Calculated properties

Q: What does r2SCAN give for an In atom (bonded to 5 O; 2.39 Å from the defect) at an O vacancy (charge 0; the missing O was bonded to 2 In and 2 Ga; nearest metals Ga at 1.7 Å, In at 1.8 Å, In at 2.4 Å, Ga at 2.5 Å and In at 3.3 Å) in amorphous InGaZnO4 with a low mass density of 5.53 g cm⁻³ (remark: not checked against measurements; a learned potential made the glass; with the core hole its sign may differ)?
A: The initial-state In 1s binding-energy shift (relative to its element's mean in the defect-free film) is 0.28 eV and the initial-state In 1s binding-energy shift (relative to the same atom without the defect) is 0.16 eV.